ZnSiN2 (I-42d, #122), under biaxial strain of -2% in the (110) plane
functional: r²SCAN
static permittivity: 8.9

TlInMo2O8 (P-3m1)
functional: HSE06
remark: without LO-TO splitting
top optical phonon: 1009 cm⁻¹

In2Ga2AsP3 (C2)
functional: r2SCAN+D3(BJ)
energy of formation: -0.42 eV per atom

Na2SrSbF (P4/mmm, #123)
functional: AK13
hole mass (harmonic mean over directions): 0.399 m_e

Zr4CdGa (I422, #97), +2% [110] uniaxial strain
functional: r²SCAN
density of states within about 0.2 eV of the Fermi level: 0.947 states/eV per atom
energy relative to the unstrained cell: 2.065 meV/atom
uniaxial stress, positive in tension: 1.882 GPa

K2Li2ThO4 (C2/m, #12)
functional: HSE06
lowest optical phonon at the zone centre (negative if imaginary): 76.99 cm⁻¹

La3InC (Pm-3m, #221)
functional: PBEsol
density of states within about 0.4 eV of the Fermi level: 0.788 states/eV per atom
highest zone-centre vibration of the computed cell: 383.2 cm⁻¹

Cd4HgZnSe6 (P3m1, #156)
functional: Stillinger-Weber (force field)
elastic constant C44: 24.30 GPa
Poisson's ratio (Hill average): 0.282
longitudinal speed of sound in a polycrystal: 3.893 km/s
transverse speed of sound in a polycrystal: 2.143 km/s
elastic Debye temperature: 237.6 K

CaRu2S2O4 (C2)
functional: LDA
net moment: 0.00 μB per atom

Ti2Al2CN (Imm2, #44)
functional: LDA
density of states within about 0.2 eV of the Fermi level: 0.481 states/eV per atom

Ti4RuAlC2 (P-6m2, #187)
functional: r²SCAN
remark: doubtful
resistivity at 300 K: 66.3 μΩ cm

MgCuIn (F-43m)
functional: PET-OMat-S (machine-learned potential)
remark: without LO-TO splitting
top optical phonon: 211 cm⁻¹